First-principles data

CdGa₄Sb₄Se (space group #160), T = 300 K by r²SCAN+rVV10 -> size of cubic forces relative to harmonic forces in per cent for classical thermal motion 18, percent of heat-carrying phonon scattering due to four-phonon processes 19, percentage contribution of tunneling to thermal conductivity 1
Mn₃Ni₂ intermetallic (space group #123), T = 600 K by r2SCAN -> size of cubic forces relative to harmonic forces in per cent for classical thermal motion 21, percent of heat-carrying phonon scattering due to four-phonon processes 15, percentage contribution of tunneling to thermal conductivity 8
Sr₂BiGaSe₅ (strontium bismuth gallium selenide) (space group #36), T = 300 K by r²SCAN+rVV10 -> size of cubic forces relative to harmonic forces in per cent for classical thermal motion 21, percent of heat-carrying phonon scattering due to four-phonon processes 8, percentage contribution of tunneling to thermal conductivity 12
V₅S₈ (vanadium sulfide) (space group #12), T = 600 K by r2SCAN -> size of cubic forces relative to harmonic forces in per cent for classical thermal motion 24, percent of heat-carrying phonon scattering due to four-phonon processes 15, percentage contribution of tunneling to thermal conductivity 9
KGaCl₄ (potassium gallium chloride) (space group #52), T = 300 K by r²SCAN+rVV10 -> size of cubic forces relative to harmonic forces in per cent for classical thermal motion 23, percent of heat-carrying phonon scattering due to four-phonon processes 24, percentage contribution of tunneling to thermal conductivity 45
Mg3MoN4 (space group Pmn21), at 600 K by r2SCAN -> size of cubic forces relative to harmonic forces in per cent for classical thermal motion 21, percent of heat-carrying phonon scattering due to four-phonon processes 6, percentage contribution of tunneling to thermal conductivity 3
W2C (space group Pbcn), at 300 K by r2SCAN -> size of cubic forces relative to harmonic forces in per cent for classical thermal motion 13, percent of heat-carrying phonon scattering due to four-phonon processes 7, percentage contribution of tunneling to thermal conductivity 0.00
PdPtS₂ (palladium platinum sulfide) (space group #53), T = 600 K by r2SCAN -> size of cubic forces relative to harmonic forces in per cent for classical thermal motion 21, percent of heat-carrying phonon scattering due to four-phonon processes 23, percentage contribution of tunneling to thermal conductivity 1
AuRhS2 (space group R-3m), at 300 K by r2SCAN -> size of cubic forces relative to harmonic forces in per cent for classical thermal motion 14, percent of heat-carrying phonon scattering due to four-phonon processes 22, percentage contribution of tunneling to thermal conductivity 0.00
Cs3Fe2Br9 (space group P63/mmc), at 300 K by r²SCAN+U+rVV10 -> size of cubic forces relative to harmonic forces in per cent for classical thermal motion 24, percent of heat-carrying phonon scattering due to four-phonon processes 14, percentage contribution of tunneling to thermal conductivity 24
IrF4 (space group Fdd2), at 600 K by r2SCAN -> size of cubic forces relative to harmonic forces in per cent for classical thermal motion 24, percent of heat-carrying phonon scattering due to four-phonon processes 24, percentage contribution of tunneling to thermal conductivity 14
Mo₅Ge₃ (molybdenum germanide) (space group #140), T = 600 K by r2SCAN -> size of cubic forces relative to harmonic forces in per cent for classical thermal motion 19, percent of heat-carrying phonon scattering due to four-phonon processes 10, percentage contribution of tunneling to thermal conductivity 11